{"compound": "cubic Ga4Sb3P", "space_group": "P-43m, cubic", "method": "WC", "calculated Vickers hardness (empirical relation) [GPa]": 5.003, "vL (polycrystal) [km s⁻¹]": 4.365, "transverse elastic wave velocity in the polycrystal [km s⁻¹]": 2.519, "elastic Debye temperature θD [K]": 278.1}
{"compound": "trigonal Ga3NP2", "space_group": "P3m1, trigonal", "method": "LDA", "remark": "without LO-TO splitting", "maximum zone-center phonon frequency (no LO-TO splitting) [1/cm]": 586}